With HSE06, we obtain for ordered Hf0.5Zr0.5MoO5 (P-1) (remark: doubtful: it relaxed to a cell whose proportions differ from the given one's by over 8%) a mixing energy relative to ZrMoO5 and HfMoO5 in the C2/c structure of -0.476 meV per atom.